Simulation summary

formula	symmetry	system	functional	calculated band-gap energy [eV]	measured
Li8GeO6	R-3, #148	under biaxial strain of +1.6% in the (0001) plane, other dimensions fixed	GGA-PBEsol	4.00	-
BaLa3As3S	P-6m2	-	RPBE	0.80	-
Al3AsSb2	P3m1, #156	-	GW (G₀W₀@LDA)	0.65	-
Ni3CoAl6 intermetallic	P3m1, #156	-	GGA-PBE	0.00	-
Ge4SSe2Te	Pm, #6	biaxial ε∥ = -1%, (001) plane	PBE0@PBE	1.51	-
zinc chromite (ZnCr2O4)	I41/amd, #141	-	revPBE	1.35	-
yttrium gallium aluminum nitride YGaAlN3	P3m1, #156	-	GW (G₀W₀@LDA)	2.70	-
zirconium oxide (ZrO2)	P42/nmc, #137	external pressure of 8 GPa	HSE	5.75	ZrO2 (tetragonal, P42/nmc) at ambient pressure: band gap = 5.8 eV
B7N4P3	R3m, #160	biaxial ε∥ = +0.75%, (0001) plane	r²SCAN	0.00	-
InAl2As3	P3m1	-3% biaxial strain in the (0001) plane, other dimensions held	PBEsol0	2.11	-
Hf2CSi	Pmmn, #59	external pressure of 12 GPa	GGA-PBEsol	0.00	-
tin aluminum tantalum oxide Sn2AlTaO6	P4/mmm, #123	-	PBE0@PBE	2.92	-